Simulation summary

With DFT (PBEsol), we obtain for BaGd2Se3 in C2/m, no. 12 ((100) in-plane biaxial strain of +1.6%, no out-of-plane cell relaxation) a magnetic moment of 0.0 μB/atom.
With DFT (r2SCAN), we obtain for Cu4O3 in I4_1/amd, no. 141 (+1.5% uniaxial deformation along [100], cell otherwise fixed) a magnetic moment of 0.3 μB/atom.
With SOGGA, we obtain for Pd2FeCo in Imm2, no. 44 (using the Mn2FeCo cell parameters) a magnetic moment of 1.2 μB/atom.
With DFT (LDA), we obtain for NbMnPtAl in F-43m a magnetic moment of 0.0 μB/atom.
With DFT (LDA), we obtain for FeNiF6 in R-3 (remark: doubtful: the cells may be in different spin or electronic states, so their differences needn't come from the stated change) a magnetic moment of 0.7 μB/atom.
Calculations on AmI3 in P6_3/m, no. 176 with DFT (r2SCAN) yield a magnetic moment of 1.5 μB/atom.
Calculations on KRhF6 in R-3, no. 148 with DFT (LDA) yield a magnetic moment of 0.2 μB/atom.
Calculations on UFe2Si2 in I4/mmm with DFT (PBEsol) yield a magnetic moment of 0.1 μB/atom.